## In$_{2}$SeS$_{2}$ in No. 164
HSE results
calculated direct band gap: 1.48 eV
calculated band gap with SOC: 1.04 eV